Task: estimate the scalar-relativistic CCSD(T) result for a pair of neutral La and Lu atoms in vacuum (lowest electronic state found, relative to the separated-atom limit) (remark: not checked against measurements).
Answer: interaction potential at an internuclear distance of 2 Å 3.847 eV, interaction potential at an internuclear distance of 2.2 Å 0.631 eV, interaction potential at an internuclear distance of 2.4 Å -0.719 eV and interaction potential at an internuclear distance of 2.6 Å -1.220 eV